Calculated properties

FeTi₂VO₇ in No. 9 by r²SCAN+U -> largest atomic moment 3.38 μB, magnetisation 0.00 T, lead of parallel spins over the best other order -10 meV per magnetic atom
LiNi₂FeO₄ in No. 139 by r²SCAN+U -> largest atomic moment 3.95 μB, magnetisation 0.00 T, lead of parallel spins over the best other order -128 meV per magnetic atom
Cd₂Cr₃RhSe₈ in No. 15 by r2SCAN meta-GGA -> largest atomic moment 2.94 μB, magnetisation 0.33 T, lead of parallel spins over the best other order 11 meV per magnetic atom
Np2Pt3Si4 in Cmcm by r2SCAN meta-GGA -> largest atomic moment 3.75 μB, magnetisation 0.00 T, size of the spin polarisation at Fermi level 0.0 %, lead of parallel spins over the best other order -69 meV per magnetic atom